Within r2SCAN+SOC, holes in the valence band of Ca2BiGaO6 (calcium bismuth gallium oxide) [P21/c] is found to have a Seebeck coefficient at 900 K and a carrier concentration of 1e+18 cm⁻³ of 883 μV K⁻¹, a Seebeck coefficient at 900 K and a carrier concentration of 1e+19 cm⁻³ of 685 μV K⁻¹, a Seebeck coefficient at 900 K and a carrier concentration of 1e+20 cm⁻³ of 487 μV K⁻¹ and a Seebeck coefficient at 900 K and a carrier concentration of 1e+21 cm⁻³ of 292 μV K⁻¹.
Holes in the valence band of NdRh3C (neodymium rhodium carbide) [Pm-3m] was studied in r2SCAN+SOC (remark: The undoped crystal's own electrons and holes change the coefficient by 10 μV/K or more up to 10²¹ per cm³ at 300 K, up to 10²¹ at 600 K and up to 10²¹ at 900 K, and the second set's often at heavier doping and lower temperature too. Those values, of which some even have their sign reversed, hang on the overlap, and on giving electrons and holes the same relaxation time. r2SCAN can close a real gap. In the DFT code and without spin-orbit coupling, HSE06 gives these bands no gap), where its Seebeck coefficient at 600 K and a carrier concentration of 1e+18 cm⁻³ equals -12 μV K⁻¹, its Seebeck coefficient at 600 K and a carrier concentration of 1e+19 cm⁻³ equals -12 μV K⁻¹, its Seebeck coefficient at 600 K and a carrier concentration of 1e+20 cm⁻³ equals -12 μV K⁻¹ and its Seebeck coefficient at 600 K and a carrier concentration of 1e+21 cm⁻³ equals -4 μV K⁻¹.
kawazulite (Bi2Te2Se) (T = 300 K) was studied in r2SCAN+rVV10, where its phonon frequency below which 50% of the heat is carried equals 26 1/cm and its phonon frequency below which 90% of the heat is carried equals 98 1/cm.
Within r²SCAN, NaYbSiO4 [Pnma] (at 600 K) is found to have a phonon frequency below which 50% of the heat is carried for a grain size of 100 nm of 69 1/cm and a phonon frequency below which 90% of the heat is carried for a grain size of 100 nm of 220 1/cm.
Within HSE06+SOC, Sr4BiSbO [I4mm] is found to have an equilibrium electron-hole pair density of the undoped crystal at 600 K of 3.9e+14 cm^-3 and an equilibrium electron-hole pair density of the undoped crystal at 900 K of 3.1e+16 cm^-3.
intermetallic ZrFeIrAl [F-43m] was studied in r²SCAN, where its average electronic contribution to the dielectric constant equals 30.89.
Within r²SCAN, La3BiO7 (lanthanum bismuth oxide) [Cmcm] is found to have a one-dimensional r.m.s. amplitude of vibration of lanthanum atoms at 0 K of 0.034 Å, a one-dimensional r.m.s. amplitude of vibration of bismuth atoms at 0 K of 0.026 Å and a one-dimensional r.m.s. amplitude of vibration of oxygen atoms at 0 K of 0.063 Å.
Within r²SCAN, BaPdAs2 (barium palladium arsenide) [Cmcm] is found to have an E_f of -0.9 eV per atom.
Within r²SCAN, HP2-silicon disulfide (T = 600 K) is found to have a third-order anharmonic force in classically sampled thermal configurations as a percent of the harmonic force of 20, a percent of heat-carrying phonon scattering due to four-phonon processes of 17 and an off-diagonal contribution to lattice thermal conductivity in percent of 19.
Within r2SCAN+SOC, holes in the valence band of cuprous phosphide (Cu3P) [P63cm] (remark: The undoped crystal's own electrons and holes change the coefficient by 10 μV/K or more up to 10²¹ per cm³ at 300 K, up to 10²¹ at 600 K and up to 10²¹ at 900 K, and the second set's often at heavier doping and lower temperature too. Those values hang on the overlap, and on giving electrons and holes the same relaxation time. r2SCAN can close a real gap) is found to have a maximum power factor divided by relaxation time at 300 K of 10 ×10¹⁰ W/(m K² s), a maximum power factor divided by relaxation time at 600 K of 22 ×10¹⁰ W/(m K² s) and a maximum power factor divided by relaxation time at 900 K of 31 ×10¹⁰ W/(m K² s).
KLa2NbO6 [C2/m] was studied in HSE06, where its high-frequency dielectric constant ε∞ equals 3.67, its index of refraction (n) equals 1.92, its birefringence Δn equals 0.034, its R (below Eg) equals 0.099 and its electronic polarizability αe equals 17.8 Å³ per formula unit.
Within r²SCAN, AgMnSnS4 [Imma] (at 600 K) is found to have a median heat-carrier MFP of 19 nm, a median speed of heat-carrying phonons of 2.1 km/s and a κ-weighted median phonon relaxation time of 7.2 ps.
Within r2SCAN+U+rVV10, Cs3V2Br9 (cesium vanadium bromide) [P63/mmc] is found to have a one-dimensional r.m.s. amplitude of vibration of cesium atoms at 0 K of 0.051 Å, a one-dimensional r.m.s. amplitude of vibration of vanadium atoms at 0 K of 0.048 Å and a one-dimensional r.m.s. amplitude of vibration of bromine atoms at 0 K of 0.053 Å.
La3Ga5ZrO14 [P321] was studied in r²SCAN, where its rms thermal displacement of La atoms parallel to c at 298 K equals 0.078 Å, its rms displacement of La perpendicular to c at 298 K equals 0.082 Å, its rms thermal displacement of Ga atoms parallel to c at 298 K equals 0.071 Å, its rms displacement of Ga perpendicular to c at 298 K equals 0.080 Å, its rms thermal displacement of Zr atoms parallel to c at 298 K equals 0.065 Å and its rms displacement of Zr perpendicular to c at 298 K equals 0.075 Å.
SrAg2TiS4 (strontium silver titanium sulfide) [I222] was studied in r²SCAN, where its ω_max equals 440 1/cm, its highest longitudinal-optic mode frequency at the Brillouin zone centre equals 440 1/cm, its average phonon frequency equals 170 1/cm, its Debye temperature ΘD based on the mean phonon frequency ⟨ω⟩ equals 326 K, its maximum phonon gap width Δω_max equals 78 1/cm and its zero-point energy (ZPE) equals 31.6 meV/atom.
Within r²SCAN, syngenite (K2Ca(SO4)2·H2O) is found to have a square root of the a-axis mean-square displacement of O at 298 K of 0.135 Å, a √⟨u_b²⟩ of O at 298 K of 0.134 Å and an rms thermal displacement of O atoms parallel to c at 298 K of 0.136 Å.